Calculated properties

beta-Si3N4 in P63/m, Si on N's site next to Ti on Si's site, charge +2, Cs symmetry by DFT (r2SCAN) (remark: the ground state's spin is unsure) -> d<sub>min</sub>(Si–N) at the defect 1.666 angstrom, total spin magnetic moment 3 Bohr magnetons